{"compound": "adsorbed PF3 on the (100) surface of rhodium", "system": "surface cell area 1.16 nm²", "method": "rev-vdW-DF2", "work function at an adsorbate density of 0.9 nm⁻² [eV]": 5.51, "mean Bader charge per adsorbate at 0.9 per nm² [e]": 0.04, "work function at an adsorbate density of 1.7 nm⁻² [eV]": 5.60, "mean Bader charge per adsorbate at 1.7 per nm² [e]": 0.05, "work function at an adsorbate density of 2.6 nm⁻² [eV]": 5.68, "mean Bader charge per adsorbate at 2.6 per nm² [e]": 0.06}
{"compound": "initially unpassivated ruthenium (0001) surface with iodine adsorbed to an areal density of 4.0 atoms/nm²", "system": "0.76 nm² surface cell", "method": "rev-vdW-DF2//r2SCAN+rVV10", "remark": "r2SCAN+rVV10 missed its lab check on level shifts", "work function (WF) [eV]": 4.35, "ΔWF vs. unmodified surface [eV]": -0.88}